DFT results

Calculations on HfTiSiGeO8 (space group I-4m2, tetragonal) with GGA-PBE yield an average high-frequency dielectric constant of 5.097, a polarization-averaged long-wavelength refractive index of 2.258 and a refractive index difference n_e − n_o of 0.064.
Calculations on CdSnO3 (space group C2/m, monoclinic) with GGA-PBE (remark: doubtful) yield an average high-frequency dielectric constant of 4.859 and a polarization-averaged long-wavelength refractive index of 2.204.
With r²SCAN, we obtain for ordered CuBr0.75Cl0.25 (space group P-43m, cubic) (remark: doubtful) an average high-frequency dielectric constant of 4.965 and a polarization-averaged long-wavelength refractive index of 2.228.
Calculations on wurtzite ZnS with GGA-PBE yield an average high-frequency dielectric constant of 5.847, a polarization-averaged long-wavelength refractive index of 2.418 and a refractive index difference n_e − n_o of 0.024. Experimentally, ZnS (phase not stated) has an electronic permittivity of 5.13 (square of refractive index) and a refractive index of 2.3 (approximate). Experimentally, ZnS (wurtzite, P63mc) has a size of the birefringence of 0.004 (single crystal, at 1400 nm).
Calculations on HfZrTi2O8 (space group Pm, monoclinic) with GGA-PBEsol yield an average high-frequency dielectric constant of 6.012 and a polarization-averaged long-wavelength refractive index of 2.452.
Calculations on Li6GeMoO8 (space group P2) with GGA-PBEsol yield an average high-frequency dielectric constant of 4.077 and a polarization-averaged long-wavelength refractive index of 2.019.
Calculations on K4Na2Al2AsP3 (space group Cm, monoclinic) with GGA-PBE yield an average high-frequency dielectric constant of 6.081 and a polarization-averaged long-wavelength refractive index of 2.466.
With GGA-PBEsol, we obtain for ordered SrSe0.75S0.25 (space group Pm-3m, cubic) an average high-frequency dielectric constant of 5.277, a polarization-averaged long-wavelength refractive index of 2.297 and a refractive index difference n_e − n_o of 0.000.